DFT results

When a Hf atom (in Cl2HHfO; bonded to O and 2 Cl, and to 3 O of the surface) of the adsorbed product of the step O-HfCl3* + H2O → O-HfCl2(OH)* + HCl (earlier: HfCl4 binds at O-H and loses Cl as HCl) on a-InGaZnO4 functionalized with OH at 6.9 groups/nm² (0.86 nm⁻² coverage) is calculated with PBEsol ΔSCF on r2SCAN+rVV10 geometries (remark: not checked against measurements; one small patch, and a learned potential made the glass; the surface is metastable, as it has a lower form; the product may have lower forms; less sure for a transition metal in a compound), the Hf 4f7/2 XPS peak shift in binding energy, referenced to Hf with 4 bonded Cl neighbours in HfCl4 vapour is -3.17 eV.
When GeH4 on fluorinated bixbyite In2O3(111) (3.4 bridging F/nm²) (coverage 0.56 per nm², reacted: split into GeH3 (on O) and H (on O), 1 Ge-H bond opened) is calculated with r2SCAN+rVV10 (remark: not checked against measurements; electrons probably enter the slab's conduction band, so it's sensitive to the cell and method; other products may be lower), the energy change on reactive adsorption of the gas-phase molecule (negative if exothermic) is -0.58 eV.
We ran r2SCAN ΔSCF on r2SCAN+rVV10 geometries on a C atom (in a molecule with no bond to the surface; bonded to N and 3 C; one of 2 alike) of intact adsorbed W(NtBu)2(NMe2)2 on α-cristobalite SiO2(101) with 2.4 OSiMe3 and 2.4 OH per nm² (coverage 0.61 per nm²) (remark: its lab check passed, but had no case like this; one of several forms of this termination) and found that its E_B(C 1s) (adsorbate-free surface E_vac = 0, calibrated to one experimental line) is 290.41 eV.
When the reaction Sc(N2H4)2* + 3 F* → Sc vacancy + ScF3(N2H4)2(g) at a top Sc atom (originally bonded to 5 F) on fivefold site of ScF3(100) (lateral cell area of 1.62 nm²) is calculated with ωB97M-V//r2SCAN+rVV10 (remark: not checked against measurements; a state may be metastable; includes a rearrangement of the surface; the vacancy's form may be peculiar to r2SCAN+rVV10), the E_des(etch product) is 5.99 eV.